clean Ru(0001) versus OH/NH-terminated β-Si3N4(0001) (6.0 and 6.0 nm⁻², respectively), initial uptake of bis(ethylcyclopentadienyl)ruthenium after the inhibitor (dimethylamino)trimethylsilane (100 Pa; a layer with a one-molecule gap in each cell wherever it stays), precursor at 10 Pa by transition-state theory on optB88-vdW//r2SCAN+rVV10 (no better than guessing on published processes) (remark: r2SCAN+rVV10 missed its lab check on sticking probabilities; first steps on ideal surfaces, not a film's selectivity; the limits are for a further step that takes 1 s or no time; the slab has a lower form; this approach missed its lab check on selectivity; uptake on Ru(0001) may be too high; uptake on hydroxylated Si3N4 is rough) -> lower limit of log10 of the uptake rate on Ru(0001) over that on hydroxylated Si3N4 (150 °C) 0.0, upper limit of log10 of the uptake rate on Ru(0001) over that on hydroxylated Si3N4 (150 °C) 15.0